DFT results

1. InGaZnO4 in the amorphous state, reaction Ga-O + H2 → Ga-H + H-O of one molecule with one Ga-O bond, at one 2.11 Å bond picked as typical, with the attacked Ga bonded to 5 O, and the leaving O to 1 Zn, 2 In and 1 Ga at angles of 98°, 110° and 139° to the bond, with the molecule beside it, before it reacts: r2SCAN+rVV10 (remark: a learned potential made the glass) Ga···O separation of the attacked centre and the leaving atom 2.10 Å, Ga–H distance (attacked atom to the molecule's attacking atom) 3.48 Å, distance between the attacking H of the molecule and the transferred H 0.75 Å, d(O_leaving–H_transferred) 5.36 Å
2. Ga2O3 in the amorphous state, reaction Ga-O + H2O → Ga-OH + H-O of one molecule with one Ga-O bond, at one 1.79 Å bond picked for a low product, with the attacked Ga bonded to 4 O, and the leaving O to 2 Ga at an angle of 103° to the bond, in the product: r2SCAN+rVV10 (remark: a learned potential made the glass; other bonds change too; the attacked bond doesn't fully break) Ga···O separation of the attacked centre and the leaving atom 1.99 Å, d(Ga–O) between the attacked atom and the O from the molecule 1.93 Å, d(O_molecule–H_transferred) 3.57 Å, d(O_leaving–H_transferred) 0.98 Å